At the MS2 level, hcp Al in P63/mmc (+1.6% uniaxial strain along [0001], other dimensions held) shows a density of electronic states g(E) within roughly 0.2 eV on either side of the Fermi level of 0.409 states/eV per atom, an average band velocity magnitude at E_F of 15.43 10⁵ m/s and a uniaxial stress (+ tensile, − compressive) of 1.710 GPa.
According to rVV10, MoWSe₃Te in P3m1 has an E_form of -0.40 eV per atom.
According to HSE06, Hf₂TiSiC₄ in P3m1 has an atomic volume of 13.7 Å3/atom.
At the WC level, MoCuAl in P4/nmm shows a density of electronic states g(E) within roughly 0.2 eV on either side of the Fermi level of 0.403 states/eV per atom.
At the r2SCAN+D3(BJ)-ATM level, VTa4HfC6 in P-3m1 shows a calculated band gap of 0.00 eV.
According to PBEsol, GaAlN₂ in R3̄m (remark: without LO-TO splitting) has a highest phonon wavenumber at q = 0 (without LO–TO splitting) of 755 1/cm.
According to PET-MAD-S 1.6 (machine-learned potential), Hf4RhCd in P4/mmm has a shear modulus (VRH average) of 48.38 GPa, an E_VRH of 127.2 GPa, an elastic stiffness coefficient c11 of 168.5 GPa, an elastic stiffness coefficient c12 of 69.06 GPa, an elastic stiffness coefficient c13 of 102.1 GPa and an elastic stiffness coefficient c33 of 142.4 GPa.
At the r²SCAN level, RbNbTe₂ in P6̄m2 (remark: without LO-TO splitting) shows a highest phonon wavenumber at q = 0 (without LO–TO splitting) of 251 1/cm.